Simulation summary

When Ag$_3$Pd (space group P6$_3$/mmc, No. 194) is calculated with GGA-PBEsol, the volume is 16.1 Å³ per atom. When NiCo$_5$Rh$_2$ (space group R3m, No. 160) is calculated with SevenNet-0 (machine-learned potential), the volume is 11.8 Å³ per atom. We ran optPBE-vdW on CrCo$_2$S$_4$ (space group P-42m, No. 111) and found that its volume is 19.5 Å³ per atom. When NaPdTl2F6 (space group I4/mmm) is calculated with r²SCAN, the volume is 15.6 Å³ per atom.